DFT results

When NbZn (space group P4/mmm, #123) is calculated with r2SCAN, the net magnetization is 0.00 μB/atom.
When Re5RuB2 (space group Cm) is calculated with r2SCAN, the bulk modulus is 374 GPa.
We ran r2SCAN+U on Mn2Nb2O9 (space group P1, #1) and found that its site magnetic moment (max.) is 2.57 Bohr magnetons, its volume magnetization μ0M is 0.00 T and its energy of the lowest non-ferromagnetic order relative to the ferromagnetic state is -1 meV per magnetic atom.
When AcRu2Si2 (space group I4/mmm) is calculated with r2SCAN, the density ρ is 8.48 g/cm3, the E_hull (compound itself excluded from the hull) is -167 meV per atom, the cohesion energy is 5.98 eV per atom and the density of states at the Fermi energy is 0.31 per eV per atom.
When La2AlRhS6 (space group P21/c, #14) is calculated with PBE, the density ρ is 4.85 g/cm3, the E_hull (compound itself excluded from the hull) is 96 meV per atom and the cohesion energy is 5.03 eV per atom.
When Cs3CoO3(O2) (space group C2/m, #12) is calculated with r2SCAN+U, the volume is 24.9 Å³/atom.
We ran r2SCAN on Hf2BeAl3 (space group R-3m, #166) and found that its bulk modulus is 129 GPa.
We ran r2SCAN+U on Co17VO24 (space group P-3m1, #164) and found that its volume is 9.5 Å³/atom.
We ran PBE on LaRhS3 (space group Pnma, #62) and found that its net magnetization is 0.00 μB/atom.
We ran r2SCAN on Na2Cu2Si4O11 (space group P-1, #2) and found that its site magnetic moment (max.) is 0.71 Bohr magnetons, its volume magnetization μ0M is 0.00 T and its energy of the lowest non-ferromagnetic order relative to the ferromagnetic state is -13 meV per magnetic atom.
When Cr2PuO7 (space group Cmc21, #36) is calculated with r2SCAN, the density ρ is 6.52 g/cm3.
We ran r2SCAN+U on NiFe2OF6 (space group C2/c, #15) and found that its net magnetization is 0.00 μB/atom.
We ran r2SCAN on BaSrRu2O6 (space group P63/mmc) and found that its ΔEf is -2.01 eV per atom.
When Na3Fe5O9 (space group P21, #4) is calculated with r2SCAN+U, the ΔEf is -1.72 eV per atom.
When CsSbS2 (space group C2/c, #15) is calculated with r2SCAN+rVV10, the density ρ is 3.73 g/cm3, the E_hull (compound itself excluded from the hull) is 27 meV per atom and the cohesion energy is 3.30 eV per atom.
When CsNaBe2O3 (space group P-1, #2) is calculated with r2SCAN+rVV10, the density ρ is 3.52 g/cm3 and the cohesion energy is 4.90 eV per atom.
We ran r2SCAN+U on Mn2CrO4 (space group Imma, #74) and found that its density ρ is 4.89 g/cm3 and its E_hull (compound itself excluded from the hull) is 19 meV per atom.
When Ba2FeAlO6 (space group P63mc, #186) is calculated with r2SCAN+U, the net magnetization is 0.00 μB/atom.
We ran HSE06 on NaHSe (sodium hydrogen selenide) (space group Ama2, #40) and found that its computed smallest direct gap is 3.75 eV.
When LuBiO3 (space group Pnma, #62) is calculated with r2SCAN, the net magnetization is 0.00 μB/atom.
We ran PBE on Gd6S11 (space group Pm, #6) and found that its density ρ is 5.91 g/cm3 and its cohesion energy is 5.11 eV per atom.
When LaYMn2O6 (space group R3) is calculated with r2SCAN+U, the computed smallest direct gap is 0.47 eV.
We ran r2SCAN+U on Ruddlesden–Popper Sr3V2O7 (space group I4/mmm) and found that its volume is 12.6 Å³/atom.
We ran HSE06 on Tl2AgGaF6 (space group Fm-3m, #225) and found that its volume is 16.6 Å³/atom.